DFT results

When gaseous CF2C(OH)CHC(CF3)OH (10 Pa in a N2 background of 100 Pa) is calculated with unimolecular rate theory on ωB97M(2)//PBE0-D3(BJ) (remark: the same calculation in ωB97M-V missed its lab check on main-group rates; faster routes may be missing), the decadic logarithm of the overall unimolecular decomposition rate by single-step reactions, in s⁻¹, at 100 °C is -12.8, the decadic logarithm of the overall unimolecular decomposition rate by single-step reactions, in s⁻¹, at 200 °C is -7.2, the decadic logarithm of the overall unimolecular decomposition rate by single-step reactions, in s⁻¹, at 300 °C is -3.6, the decadic logarithm of the overall unimolecular decomposition rate by single-step reactions, in s⁻¹, at 400 °C is -1.0 and the T at which k_uni,tot = 0.01 s⁻¹ (one-step decomposition) is 360 °C.